Calculated properties

r2SCAN molecular dynamics predicts that a primary knock-on gallium atom in gallium phosphide (GaP) (F-43m) (T = 0 K, 144 atoms, CN = 4 (P), initial velocity along [-1 -0.72 0.65], 11° off the PKA→bonded neighbor vector, impact parameter b = 0.5 Å to P 2.3 Å ahead) (remark: not checked against measurements; from the kinematics of one head-on collision with a free atom) has a minimum incident H ion energy to transfer the threshold displacement energy (any surviving defect) of 292 eV, a minimum incident He ion energy to transfer the threshold displacement energy (any surviving defect) of 79.9 eV, a minimum incident B ion energy to transfer the threshold displacement energy (any surviving defect) of 35.3 eV, a minimum incident F ion energy to transfer the threshold displacement energy (any surviving defect) of 24.4 eV, a minimum incident Ar ion energy to transfer the threshold displacement energy (any surviving defect) of 17.7 eV and a minimum incident As ion energy to transfer the threshold displacement energy (any surviving defect) of 16.4 eV.
r2SCAN molecular dynamics predicts that a recoiling Ga atom in GaSb (F-43m) (bonded to 4 Sb, 144-atom cell at 0 K, kicked along [0.27 -0.77 1], 48° from pointing at a bonded neighbour, on a line that passes 1.1 Å from the Ga atom 4.2 Å ahead) (remark: not checked against measurements; from the kinematics of one head-on collision with a free atom) has a minimum incident H ion energy to transfer the threshold displacement energy (any surviving defect) of 129 eV, a minimum incident He ion energy to transfer the threshold displacement energy (any surviving defect) of 35.3 eV, a minimum incident B ion energy to transfer the threshold displacement energy (any surviving defect) of 15.6 eV, a minimum incident F ion energy to transfer the threshold displacement energy (any surviving defect) of 10.8 eV, a minimum incident Ar ion energy to transfer the threshold displacement energy (any surviving defect) of 7.82 eV and a minimum incident As ion energy to transfer the threshold displacement energy (any surviving defect) of 7.25 eV.